According to HSE06, the (100) surface of Y-Pd-Sn compound YPd$_2$Sn$_2$ (P4/nmm, no. 129) (4.4 Å thick layer) (remark: doubtful: it includes the strain energy of another functional's geometry) has a surface energy of 0.90 J/m2.
At the LDA level, the (010) surface of lanthanum aluminum silicide La$_3$Al$_3$Si (Imm2, no. 44) (8.8 Å thick layer) (remark: doubtful: it includes the strain energy of another functional's geometry) shows a surface energy of 1.24 J/m2.